First-principles data

With LDA, we obtain for Cs2SnCl2I2 (I4/mmm) (remark: doubtful: it includes the strain energy of another functional's geometry) an E_f of -1.6 eV/atom.

With MACE-MPA-0 (machine-learned potential), we obtain for tetragonal ZrCuGa2 (P4/nmm) an E_f of -0.4 eV/atom.

Calculations on orthorhombic TaMoN2 (Pmm2) with r2SCAN yield an E_f of -0.9 eV/atom.

Calculations on rhombohedral Li2RuBr6 (R-3) with PBEsol (remark: doubtful: it includes the strain energy of another functional's geometry) yield an E_f of -1.0 eV/atom.

With r2SCAN, we obtain for monoclinic K3RbIn2Sb2 (Pm) an E_f of -0.5 eV/atom.

With PBEsol+D3(BJ), we obtain for rhombohedral InGa3P4 (R3m) (remark: doubtful: it includes the strain energy of another functional's geometry) an E_f of -0.3 eV/atom.

With PBEsol, we obtain for hexagonal Ru2Co (P-62m) an E_f of 0.1 eV/atom.

Calculations on Cu2Zn3 (P-3m1) with HSE06 (remark: doubtful: it includes the strain energy of another functional's geometry) yield an E_f of 0.0 eV/atom. Experimentally, Cu2Zn3 (phase not stated) has a formation enthalpy of -16 kcal/mol, or -0.139 eV/atom (298 K).